Calculated properties

We ran GGA-PBEsol on B2 ScCd (Pm-3m) and found that its incompressibility is 76 GPa.
We ran GGA-PBEsol on Hf2CN (P4/mmm, no. 123) and found that its incompressibility is 275 GPa.
When RbO3I (R3m, no. 160) is calculated with PET-OMAD-S (machine-learned potential), the incompressibility is 25 GPa.
When Ru4GeSi3 (R3, no. 146) is calculated with GGA-PBEsol, the incompressibility is 221 GPa.
When BaSiF6 (R-3m, no. 166) is calculated with PET-OMAD-S (machine-learned potential), the incompressibility is 57 GPa.
We ran r²SCAN on LiZnGe (P63mc, no. 186) and found that its incompressibility is 58 GPa.
When HfTiGe2 (P4/mmm) is calculated with PET-OMat-S (machine-learned potential), the incompressibility is 112 GPa.
We ran PET-OMat-S (machine-learned potential) on Lu (P63/mmc) and found that its incompressibility is 39 GPa. Experiment gives it a bulk modulus of 47.6 GPa (hcp, 300 K).
We ran PET-OMAD-S (machine-learned potential) on Ge5C (I-4m2) and found that its incompressibility is 87 GPa.
When YAlN2 (P3m1, no. 156) is calculated with GGA-PBEsol, the incompressibility is 138 GPa.
We ran PET-OMAD-S (machine-learned potential) on GaBP2 (P3m1, no. 156) and found that its incompressibility is 107 GPa.
We ran PET-OMAD-S (machine-learned potential) on antifluorite Na2S (Fm-3m, no. 225) and found that its incompressibility is 28 GPa. In experiments on it, the bulk modulus is 49.4 GPa (antifluorite, isothermal, literature value used as model input).